At the HSE06 ΔSCF level, an Al atom (bonded to 4 O at 1.81 to 2.06 Å; 1.7 Å from the defect's centre; at the interface) at an O vacancy (charge -2; 0.5 Å into the amorphous HfO2 from the interface) in a stack of HfO2 on Al2O3 (both amorphous) (remark: atoms' shifts narrowly missed their lab check; one small model of the interface; includes a wider rearrangement of the stack; the frozen core made Al's shifts 12% off in test molecules) shows a core-level Al 2p binding-energy shift (relative to the same atom without the defect) of -1.33 eV.
According to r2SCAN ΔSCF, a substitutional gallium impurity at the aluminum site adjacent to a nitrogen interstitial in wurtzite AlN [P6_3mc] (charge +3, atom: Al with 5 N at 1.84 to 2.30 Å and 3 Al at 2.59 to 2.60 Å, 2.3 Å from the defect) (remark: such values missed their lab check, which had only other elements) has a core-level Al 2p binding-energy shift (relative to the perfect crystal) of 1.73 eV, an initial-state part of the Al 2p shift (relative to the perfect crystal) of 1.80 eV and a final-state (screening) part of the Al 2p shift (relative to the perfect crystal) of -0.07 eV.
At the PBEsol ΔSCF on r2SCAN geometries level, a substitutional tellurium impurity at the arsenic site adjacent to hydrogen at an interstitial site in B3 AlAs (charge 0, atom: Al with 1 H at 1.67 Å, 3 As at 2.43 Å and 1 Te at 3.13 Å, 1.7 Å from the defect) (remark: such values missed their lab check, which had only other elements; one k-point can split like atoms by about 0.3 eV) shows a core-level Al 2p binding-energy shift (relative to the perfect crystal) of -0.35 eV.
According to HSE06 ΔSCF on r2SCAN geometries, a substitutional silicon impurity at the aluminum site adjacent to an oxygen-site vacancy in rhombohedral LaAlO3 (charge +1, atom: Al with 5 O at 1.84 to 1.88 Å, 2.0 Å from the defect) (remark: such values missed their lab check, which had only other elements) has a core-level Al 2p binding-energy shift (relative to the perfect crystal) of -0.11 eV.
According to HSE06 ΔSCF, an Al atom (bonded to 4 N at 1.87 to 1.93 Å; 2.0 Å from the defect's centre; 3.1 Å into the Al0.25Ga0.75N from the interface at the N face (000-1) of Al0.25Ga0.75N) at interstitial H (charge +1; 5.1 Å into the Al0.25Ga0.75N from the interface at the N face (000-1) of Al0.25Ga0.75N) in a stack of Al0.25Ga0.75N with Si3N4 films on its polar faces (remark: atoms' shifts narrowly missed their lab check; one small model of the interface; the frozen core made Al's shifts 12% off in test molecules) has a core-level Al 2p binding-energy shift (relative to the mean line inside the Al0.25Ga0.75N without the defect) of 0.60 eV.
According to PBEsol ΔSCF on HSE06 geometries, an Al atom (bonded to 3 O at 1.68 to 1.79 Å and 1 H at 1.69 Å; bonded to the added H; 1.2 Å into the amorphous Al2O3 from the interface) at an O vacancy with added H (charge +1; 1.1 Å into the amorphous Al2O3 from the interface) in a stack of Al2O3 on SiO2 (both amorphous) (remark: atoms' shifts narrowly missed their lab check; one small model of the interface; the frozen core made Al's shifts 12% off in test molecules) has a core-level Al 2p binding-energy shift (relative to the mean line inside the amorphous Al2O3 without the defect) of 0.79 eV, an initial-state part of the Al 2p shift (relative to the mean line inside the amorphous Al2O3 without the defect) of 0.84 eV and a final-state (screening) part of the Al 2p shift (relative to the mean line inside the amorphous Al2O3 without the defect) of -0.05 eV.
At the HSE06 ΔSCF level, an Al atom (bonded to 3 O at 1.72 to 1.80 Å and 1 Al at 2.75 Å; 1.6 Å from the defect's centre; 0.4 Å into the amorphous Al2O3 from the interface) at an O vacancy (charge 0; 1.2 Å into the amorphous Al2O3 from the interface) in a stack of Al2O3 on In3GaZn2O8 (both amorphous) (remark: atoms' shifts narrowly missed their lab check; one small model of the interface; the frozen core made Al's shifts 12% off in test molecules) shows a core-level Al 2p binding-energy shift (relative to the same atom without the defect) of -0.52 eV.
According to PBEsol ΔSCF on HSE06 geometries, an Al atom (bonded to 5 O at 1.79 to 1.98 Å; 3.4 Å from the defect's centre; 2.9 Å into the amorphous Al2O3 from the interface) at a Ge dangling bond (backed by three Ge) (charge +1; 0.3 Å into the Ge from the interface) in a stack of Al2O3 on Ge(001) (remark: atoms' shifts narrowly missed their lab check; one small model of the interface; includes a wider rearrangement of the stack; the frozen core made Al's shifts 12% off in test molecules) has a core-level Al 2p binding-energy shift (relative to the same atom without the defect) of 0.95 eV, an initial-state part of the Al 2p shift (relative to the same atom without the defect) of 1.11 eV and a final-state (screening) part of the Al 2p shift (relative to the same atom without the defect) of -0.16 eV.